DFT results

[r2SCAN ΔSCF on HSE06 geometries] SiO2 film on the Si(001) substrate in model 2, O atom (bonded to 2 Si at 1.59 to 1.60 Å with an angle of 168°; 1.5 Å from the defect's centre; 0.3 Å into the amorphous SiO2 from the interface) at a regular Si-Si bond with added H and Cl (charge 0; 1.0 Å into the Si from the interface) in a stack (remark: atoms' shifts narrowly missed their lab check; one small model of the interface): O 1s binding energy shift relative to the average inside the defect-free amorphous SiO2 = -0.43 eV
[transition-state theory with Eckart tunneling on PW6B95-D3(BJ)//ωB97X-D3(BJ)] gas-phase reaction SiCl3(CH2CH2CH3) + Si(NH2)(OSiH3)3 → SiCl2(NH2)(CH2CH2CH3) + SiCl(OSiH3)3, second reactant: a molecular model of an amino group on oxide; surface modeled: silicon oxynitride (remark: not checked against measurements; another path may be far faster): log10 k_HPL at 100 °C (k in cm³/molecule/s) = -24.5, log10 k_HPL at 200 °C (k in cm³/molecule/s) = -23.3, log10 k_HPL at 300 °C (k in cm³/molecule/s) = -22.5, log10 k_HPL at 400 °C (k in cm³/molecule/s) = -21.9
[ωB97M-V//ωB97X-D3(BJ)] gaseous SnFBr2, name: dibromofluorotin: contribution of bromine 4p atomic orbitals to the molecular orbital that loses an electron on vertical ionization = 39 %, contribution of tin 5s atomic orbitals to the molecular orbital that loses an electron on vertical ionization = 28 %, contribution of tin 5p atomic orbitals to the molecular orbital that loses an electron on vertical ionization = 23 %, contribution of fluorine 2p atomic orbitals to the molecular orbital that loses an electron on vertical ionization = 7 %, √⟨r²⟩ of the orbital emptied upon vertical ionization = 2.1 Å
[HSE06 on r2SCAN geometries] amorphous phase of InGaZnO4 (3 K/ps quench), Zn atom (bonded to 5 O; 2.59 Å from the defect) at interstitial H (charge -1; as a hydroxyl; nearest metals Zn at 2.3 Å, Zn at 2.6 Å, Zn at 2.6 Å, In at 2.7 Å and Zn at 2.9 Å) (remark: such values missed their lab check; a learned potential made the glass; metals trap two of the electrons, and in HSE06 such forms are almost never as stable as charge +1; includes a lasting rearrangement of the glass): ⁶⁷Zn quadrupolar coupling constant C_Q = 7.2 MHz